Computed values

Task: estimate the r²SCAN+rVV10 result for AlAs$_{3}$CdGe (Cc).
Answer: mass density 5.01 g/cc, E$_{compound}$ − E$_{competing}$ phases 18 meV/atom and cohesive energy 3.33 eV/atom

Task: estimate the r²SCAN+rVV10 result for Pr2Cd3Sb4 (Pc).
Answer: mass density 6.65 g/cc, E$_{compound}$ − E$_{competing}$ phases 15 meV/atom and density of states at the Fermi level 0.09 per eV per atom

Task: estimate the r²SCAN result for B$_{2}$Fe$_{5}$SnZr$_{2}$ (P4/mbm).
Answer: mass density 7.72 g/cc, E$_{compound}$ − E$_{competing}$ phases 217 meV/atom, cohesive energy 5.26 eV/atom and density of states at the Fermi level 0.64 per eV per atom

Q: What does r²SCAN+rVV10 give for AgAlAuPd$_{3}$Zn$_{4}$ (P4mm)?
A: The mass density is 10.49 g/cc, the E$_{compound}$ − E$_{competing}$ phases is 19 meV/atom, the cohesive energy is 3.55 eV/atom and the density of states at the Fermi level is 0.30 per eV per atom.

Q: What does r²SCAN+rVV10 give for MoP$_{2}$ (P6$_{3}$/mmc)?
A: The mass density is 5.35 g/cc and the cohesive energy is 4.89 eV/atom.

Q: What does r²SCAN+U give for InLa$_{2}$NiO$_{6}$ (Pmn2$_{1}$)?
A: The mass density is 7.11 g/cc, the E$_{compound}$ − E$_{competing}$ phases is 31 meV/atom and the density of states at the Fermi level is 0.11 per eV per atom.

Task: estimate the r²SCAN+U result for Ni$_{2}$O$_{5}$W (C2/m).
Answer: mass density 6.95 g/cc and E$_{compound}$ − E$_{competing}$ phases 100 meV/atom

Q: What does r²SCAN give for Fe$_{3}$GaTa$_{2}$ (R$\bar{3}$m)?
A: The mass density is 12.10 g/cc, the E$_{compound}$ − E$_{competing}$ phases is 10 meV/atom, the cohesive energy is 5.66 eV/atom and the density of states at the Fermi level is 0.67 per eV per atom.

Q: What does r²SCAN give for N$_{5}$Ti$_{3}$V$_{2}$ (P6$_{3}$/mmc)?
A: The mass density is 5.65 g/cc, the E$_{compound}$ − E$_{competing}$ phases is 40 meV/atom, the cohesive energy is 6.40 eV/atom and the density of states at the Fermi level is 0.39 per eV per atom.

Task: estimate the r²SCAN result for Al$_{2}$Cd$_{4}$Li$_{5}$S$_{12}$V (P$\bar{4}$).
Answer: mass density 3.09 g/cc and cohesive energy 3.61 eV/atom

Q: What does r²SCAN give for MgMo$_{2}$N$_{4}$Sr (P$\bar{3}$m1)?
A: The mass density is 6.83 g/cc, the E$_{compound}$ − E$_{competing}$ phases is 117 meV/atom and the cohesive energy is 5.13 eV/atom.

Q: What does r²SCAN+rVV10 give for Bi$_{2}$SnTe$_{5}$ (C2)?
A: The mass density is 7.16 g/cc, the E$_{compound}$ − E$_{competing}$ phases is 7 meV/atom and the cohesive energy is 2.87 eV/atom.

Task: estimate the r²SCAN+U+rVV10 result for Cl$_{6}$Fe$_{2}$Ni (C2/m).
Answer: mass density 3.36 g/cc and E$_{compound}$ − E$_{competing}$ phases 3 meV/atom

Q: What does r²SCAN+rVV10 give for AuHfInO$_{5}$ (P42$_{1}$2)?
A: The mass density is 10.45 g/cc, the E$_{compound}$ − E$_{competing}$ phases is 106 meV/atom and the cohesive energy is 5.43 eV/atom.

Q: What does r²SCAN+rVV10 give for Mo$_{2}$RhTe$_{4}$ (P6$_{3}$/mmc)?
A: The mass density is 7.83 g/cc, the E$_{compound}$ − E$_{competing}$ phases is 291 meV/atom, the cohesive energy is 4.04 eV/atom and the density of states at the Fermi level is 0.41 per eV per atom.

Task: estimate the r²SCAN result for CuMoRh$_{2}$ (I4/mmm).
Answer: mass density 11.15 g/cc, E$_{compound}$ − E$_{competing}$ phases 54 meV/atom, cohesive energy 5.24 eV/atom and density of states at the Fermi level 0.51 per eV per atom